Task: estimate the r2SCAN ΔSCF on r2SCAN+rVV10 geometries result for an O atom (in Cl3H3HfO4Ta; bonded to H and Ta; donating an H bond to O) of the adsorbed product of the step Ta-O-H* + HfCl4 → Ta-O-HfCl3* + HCl (earlier: TaCl5 binds at O-H and loses Cl as HCl, then H2O replaces the grafted group's Cl with OH, releasing HCl (four times)) on α-cristobalite SiO2(101) with 4.9 single silanols per nm² (coverage 0.61 per nm²) (remark: its lab check passed, but had no case like this; the product may have lower forms).
Answer: O 1s BE (vs. E_vac of the adsorbate-free surface, one-point calibration to experiment) 537.50 eV, oxygen 1s core-electron binding energy shift (ΔCEBE) from the same level in the substrate -0.47 eV, ΔBE_initial(O 1s) vs. substrate peak 0.09 eV and final-state term of ΔE_B(O 1s) relative to the substrate peak -0.56 eV